Formula	System	Method	Remark	Quadrupole coupling C_Q of ¹⁷O [MHz]
amorphous InGaZnO4 (a-InGaZnO4)	O atom (bonded to 3 In and 1 Zn at 2.08 to 2.21 Å), non-defective cell, melt-quench realization 5	LAK on r2SCAN geometries	such values missed their lab check; a learned potential made the glass	3.07